compound & system & functional & remark & Gibbs energy barrier at 25 °C (largest rise from the reactants or any minimum reached first) [kJ/mol] & log10 of the Eyring rate per bond in s⁻¹ (25 °C, 1 mol/L of etchant) \\
\hline
Ge-Ge bond cleavage in Ge(GeH3)F2-GeH3 (a cluster model of germanium) by HF2⁻ in aqueous solution & associative attack at 1 molar etchant, with 3 more water molecules included explicitly & ωB97M-V/C-PCM//B3LYP-D4 & this method missed its lab check; the vibrations don't confirm a saddle; B3LYP-D4 and ωB97M-V disagree, so the saddle may be misplaced; ωB97M-V's barriers for Ge and SiGe are far above those from measured etch rates & 121.9 & -8.6 \\